crystal	case	theory	remark	result
hcp Ru(0001) roughened by a two-layer-high mound of about one monolayer of its own atoms	surface cell area 101 Å²	r2SCAN + Boltzmann transport	this method missed its lab check	diffuseness 1 - p of electron scattering (share of drift momentum lost, 0 if specular) 0.842; added resistivity times thickness per surface of a thick film 6.03 μΩ cm nm
O adatom on Os₂Al₃-type Ru₂Al₃(110), one per surface cell	surface cell area 155 Å²	r2SCAN + Boltzmann transport	this method missed its lab check on pure metals	diffuseness 1 - p of electron scattering (share of drift momentum lost, 0 if specular) 0.748; added resistivity times thickness per surface of a thick film (averaged over current directions) 38.12 μΩ cm nm; added resistivity times thickness per surface of a thick film (current along [1-10]) 24.43 μΩ cm nm; added resistivity times thickness per surface of a thick film (current along [001]) 51.79 μΩ cm nm; diffuse-scattering cross-section per defect 51.2 Å²; rise in resistivity times thickness over the clean surface's, scaled to one defect per nm² 26.08 μΩ cm nm